First-principles data

Hf4InN3 [P63/mmc, No. 194] by OFR2 => density of states within about 0.4 eV of the Fermi level 0.243 states/eV per atom
Mg14GaSn [Amm2, No. 38], neutral interstitial hydrogen, 32-atom cell, chemical potentials of the pure elements by GGA-PBEsol => defect formation energy 0.21 eV